Calculated properties

Q: What does r²SCAN+U give for tetragonal Ni15AlO16 (space group P4/mmm, No. 123)?
A: The formation energy is -1.3 eV per atom.

Q: What does HSE06 give for brownmillerite-type Ca2FeGaO5?
A: The formation energy is -2.4 eV per atom.

Task: estimate the r²SCAN+rVV10 result for orthorhombic ordered Ba0.5Ca0.5SiN2 (space group Pbcm, No. 57).
Answer: formation energy -1.4 eV per atom

Q: What does r²SCAN+rVV10 give for trigonal Sr4Th8Sn3Bi4Sb5 (space group P3m1, No. 156)?
A: The formation energy is -1.0 eV per atom.

Task: estimate the r2SCAN result for tetragonal Pt3In5 (space group I4/mmm, No. 139).
Answer: formation energy -0.6 eV per atom

Q: What does r²SCAN+D4 give for orthorhombic ZrTe5 (space group Cmcm, No. 63)?
A: The formation energy is -0.6 eV per atom.

Q: What does r²SCAN+rVV10 give for CsGa3F8 (space group P4/nmm)?
A: The formation energy is -2.8 eV per atom.

Q: What does r2SCAN give for tetragonal ZnAl2SiP4 (space group I-42m, No. 121)?
A: The formation energy is -0.6 eV per atom.

Q: What does r2SCAN give for MgPdTeO6 (space group P321)?
A: The formation energy is -1.3 eV per atom.

Q: What does r2SCAN give for rhombohedral CaBiAlTiO6 (space group R3, No. 146)?
A: The formation energy is -2.8 eV per atom.

Task: estimate the r2SCAN result for tetragonal ordered LiSb0.5As0.5 (space group I-4, No. 82).
Answer: formation energy -0.4 eV per atom

Task: estimate the r2SCAN result for MgNi2Ga (space group Fm-3m).
Answer: formation energy -0.3 eV per atom

Task: estimate the r²SCAN+rVV10 result for tetragonal KZr2In3 (space group I4/mmm, No. 139).
Answer: formation energy -0.2 eV per atom

Q: What does r2SCAN give for tetragonal KTi4GeO2Te2 (space group P4mm, No. 99)?
A: The formation energy is -1.5 eV per atom.

Task: estimate the r2SCAN result for tetragonal TaTe2 (space group I4/mmm, No. 139).
Answer: formation energy -0.1 eV per atom

Task: estimate the r2SCAN result for hexagonal Cu2SnSb2 (space group P63/mmc, No. 194).
Answer: formation energy 0.1 eV per atom